First-principles data

At the r2SCAN+rVV10 level, orthorhombic ScGe(111)/rhombohedral MoS2(0001), coincidence cell 2 (remark: this method failed a lab check: work of separation) shows a work of separation of 0.583 J/m².
At the r2SCAN+rVV10 with HSE06 band edges level, cubic TiN(100)/orthorhombic BaZnF4(110), coincidence cell 2 (remark: this method failed a lab check: a barrier's change between two metals on one substrate) shows an electron barrier of 1.37 eV and a hole barrier of 5.80 eV.